DFT results

formula, symmetry, system, theory, result
PbSn2Mg2Te5, I4mm, +1% uniaxial strain along [110], r2SCAN meta-GGA, E_strain 0.951 meV per atom; uniaxial stress σ (positive in tension) 0.985 GPa
orthorhombic UH2O4, Cmce, "+3% (100) biaxial strain, out-of-plane dimension fixed", HSE06 hybrid DFT, theoretical smallest valence-to-conduction band gap at the same k-point 4.001 eV; hole effective mass mh* harmonically averaged over directions 1.326 m_e
Nb2VPt, P42/mmc, no spin, optB86b-vdW, mean density of states in a window of roughly ±0.4 eV centred on EF 1.181 states/eV per atom
tetragonal CrAgTeF2, P4/mmm, uud state, WC, magnetic moment per atom 0.2 μ_B/atom
tetragonal vanadium arsenide, I4_1md, -, GAM, C44 109.1 GPa; Poisson's ratio from the Hill-averaged bulk and shear moduli 0.234; longitudinal sound velocity vl (polycrystalline) 6.118 km s⁻¹; aggregate shear-wave velocity VS 3.604 km s⁻¹; θD from elastic constants 489.1 K
orthorhombic SrBa2Li3AsSb2, Amm2, -, DFT (PBEsol), E_f -0.9 eV atom⁻¹
trigonal Mo4W3Ta2, P-3m1, -, HISS, mean density of states in a window of roughly ±0.2 eV centred on EF 0.259 states/eV per atom
trigonal Al3InAs2P2, P3m1, -, DFT-LDA, CBM effective mass 0.35 m_e